First-principles data

optB88-vdW//r²SCAN+rVV10 predicts that the reaction O-H* + Ru(EtCp)2 → O-Ru(EtCp)* + EtCpH (Ru(EtCp)2 = bis(ethylcyclopentadienyl)ruthenium) at a full inhibitor layer of butanoic acid (bound by nPrCOOH + OH* → C4H7O2* + H2O; 3.4 per nm²), less one molecule per cell, on amorphous SiO2 with 4.1 OH/nm² (1.45 nm² cell) (remark: not checked against measurements; one patch of a glass that a learned potential made; the separated products may be too high; the slab has a lower form) has an E(separated products) − E(separated reactants) of 1.34 eV.